Formula, Symmetry, Case, Theory, Result, observed
1T-HfSe2, P-3m1, at 3 GPa, SCAN+rVV10, theoretical band gap Eg 0.4 eV, HfSe2 (P-3m1) at ambient pressure: band gap = 1.13 eV
NaInTe2, P-3m1, -, DFT-PBEsol, harmonic mean of the directional hole effective masses 0.375 m_e; shear modulus (VRH average) 15.01 GPa; E_VRH 38.94 GPa; C11 61.57 GPa; C12 27.55 GPa, -